First-principles data

Q: What does r2SCAN+U give for CrV3O9 (100) (C2/c) (top layer half a plane of Cr, then O)?
A: The surface formation energy is 0.9 J m⁻².

Task: estimate the r²SCAN result for Mg2Ge3O8 (111) (C2/m) (top layer O, then GeO).
Answer: surface formation energy 1.0 J m⁻²

Task: estimate the r²SCAN result for the (110) surface of MgSO4 (Cmcm) (ending in O over S and 2 O).
Answer: surface formation energy 0.9 J m⁻²

Task: estimate the r²SCAN result for CsCl-type MgPd (111) (Pm-3m) (top layer half a plane of Pd, then Mg).
Answer: surface formation energy 1.4 J m⁻²

Task: estimate the r²SCAN result for the (100) surface of Ca3Ga2P4 (C2/c) (ending in Ga over P).
Answer: surface formation energy 0.7 J m⁻²

Task: estimate the r²SCAN result for Na2H4Te2O7 (001) (P-1) (top layer NaO, then O).
Answer: surface formation energy 0.4 J m⁻²

Task: estimate the r2SCAN+rVV10 result for BaAg2SnSe2S2 (100) (C2) (top layer Ag, then SeS).
Answer: surface formation energy 0.4 J m⁻²

Q: What does r²SCAN give for the (110) surface of thortveitite-type In2Ge2O7 (C2/m) (ending in 2 O over In)?
A: The surface formation energy is 1.0 J m⁻².

Task: estimate the r²SCAN result for the (001) surface of K2NiF4-type Ba2RuO4 (I4/mmm) (ending in O over Ba).
Answer: surface formation energy 0.5 J m⁻²

Q: What does r²SCAN give for Ho2Al3Si2 (11-2) (C2/m) (top layer Si, then Ho2Al3)?
A: The surface formation energy is 1.1 J m⁻².

Task: estimate the r2SCAN+rVV10 result for La(H2PO2)3·H2O (1-10) (P-1) (top layer H, then H2O, PO, 2 H, O, PO, H, LaP and 2 O).
Answer: surface formation energy 0.2 J m⁻²

Task: estimate the r²SCAN result for Cr2C (110) (Pnnm) (top layer Cr, then Cr and 2 C).
Answer: surface formation energy 2.4 J m⁻²

Q: What does r2SCAN+rVV10 give for Au2SnF8 (01-1) (P-1) (top layer F, then F and F)?
A: The surface formation energy is 0.2 J m⁻².

Q: What does r2SCAN+rVV10 give for KSn2Cl5 (001) (I4/mcm) (top layer half a plane of K, then 2 Cl)?
A: The surface formation energy is 0.2 J m⁻².

Q: What does r²SCAN give for CuWO3F2 (001) (P21/m) (top layer half a plane of Cu, then 2 F)?
A: The surface formation energy is 0.8 J m⁻².

Q: What does r2SCAN+rVV10 give for ordered Hg0.5Zn0.5Te (112) (P-4m2) (top layer Te, then HgZn)?
A: The surface formation energy is 0.3 J m⁻².